Simulation summary

Q: What does HSE06 on r2SCAN geometries give for an O atom (bonded to 3 In; to 3 In and 1 Ga without the defect; 3.51 Å from the defect) at interstitial H (charge -1; as a hydroxyl; nearest metals Zn at 2.4 Å, Ga at 2.4 Å, Zn at 2.5 Å, In at 2.7 Å and In at 2.8 Å) in amorphous InGaZnO4 (remark: such values missed their lab check; a learned potential made the glass; metals trap two of the electrons, and in HSE06 such forms are almost never as stable as charge +1)?
A: The ¹⁷O QCC (C_Q) is 3.20 MHz.

Task: estimate the LAK + Landauer transport result for Ni at the symmetric tilt GB in hcp Ru with boundary plane (11-22) and tilt axis [1-100] (substituting for Ru, 4.23 solute atoms per nm²) (remark: the same calculation in r2SCAN missed its lab check on pure metals' clean boundaries; may not be converged).
Answer: ΔγGB (specific resistance change from the clean GB) 0.108 fΩ m², resistance–area product (RA) 0.502 fΩ m², mean reflection coefficient for electrons 45.8 % and Landauer conductance per unit area 0.9132 ×10¹⁵ S/m²

Task: estimate the HSE06 result for Hf on S's site in free-standing monolayer 2H-MoS2 (remark: such sites, shapes and spins missed their lab check).
Answer: overall spin moment when the charge is +1 1 μB, shortest Hf–S bond length, charge state +1 2.61 Å, net Bader charge of Hf in the +1 charge state 1.50 e, overall spin moment when the charge is 0 0.0 μB, shortest Hf–Mo bond length, charge state 0 2.69 Å and net Bader charge of Hf in the 0 charge state 1.44 e

Task: estimate the CCSD(T)//ωB97X-D3(BJ) result for the electron-impact fragmentation of RhOBr gas into the cation RhO⁺ and the atomic anion Br⁻ (remark: not checked against measurements; some of this molecule's thresholds have a large triples correction).
Answer: thermochemical reaction threshold ΔE(0 K) 8.21 eV

Task: estimate the r²SCAN result for Fd-3m Si_(1−x)Al_x with x = 0.463% (2.3×10²⁰ substitutional Al atoms per cm³) (periodic array of neutral dopants, at the undoped r2SCAN lattice, no spin-orbit coupling) (remark: not checked against measurements).
Answer: Fermi velocity relative to that of the undoped band, corrected for supercell zone folding 0.96, Fermi-surface spectral weight of the unfolded band 89 %, Al-projected weight of the band at EF 1.9 % and pre-doping band weight on the replaced atom at EF 0.5 %

Q: What does r2SCAN ΔSCF on r2SCAN+rVV10 geometries give for a surface O atom (bonded to Zn, and to Si of the adsorbate; 0.1 Å above the adsorbate-free surface's top heavy atom) beside the adsorbed product of the step O-H* + SiH2Cl2 → O-SiH2Cl* + HCl on hydroxylated wurtzite ZnO(0001), with 5.6 bridging OH per nm² (coverage 0.92 per nm²) (remark: its lab check passed, but had no case like this; the slab has an unscreened polarization field; the product may have lower forms)?
A: The final-state relaxation term in BE(O 1s) − BE(substrate O 1s) is 0.69 eV.

Q: What does r²SCAN give for InP (F-43m) (in tension along [110], other stresses relaxed) (remark: on a k-mesh that may miss the band edges)?
A: The calculated bandgap under a tensile strain of 0% is 1.02 eV, the calculated bandgap under a tensile strain of 1% is 0.96 eV, the calculated bandgap under a tensile strain of 2.5% is 0.87 eV, the calculated bandgap under a tensile strain of 5% is 0.73 eV, the calculated bandgap under a tensile strain of 7.5% is 0.62 eV and the calculated bandgap under a tensile strain of 10% is 0.56 eV.

Task: estimate the RPBE//rev-vdW-DF2 result for CO/CoSi2(111) (Si-terminated, Si precoverage 16.1 nm⁻²) (1.12 nm² cell) (remark: the same calculation in rev-vdW-DF2 missed its lab check on clean surfaces).
Answer: adsorption energy ΔE_ads (exothermic negative) 0.13 eV and ΔΔE_ads vs. clean surface (positive = weaker binding) 1.29 eV